DFT results

crystal & space group & system & experimental value & theory & surface energy [J/m²] \\
\hline
indium & I4/mmm & (101) facet, outermost layer In, subsurface In & In (I4/mmm): mean surface energy = 0.674 J/m² (high temperature, near melting point) & DFT-r2SCAN & 0.35 \\
Cu2ZnSnS4 & Pmn21 & (110) surface, ending in S over Zn & - & DFT-r2SCAN & 0.34 \\
Fe$_5$Ni$_3$ & Cmmm & (221) facet, outermost layer FeNi, subsurface Fe$_3$Ni & - & DFT-r2SCAN & 2.33 \\
lanthanum silver oxysulfide & P4/nmm & (102) facet, outermost layer AgO, subsurface S & - & DFT-r2SCAN & 0.68 \\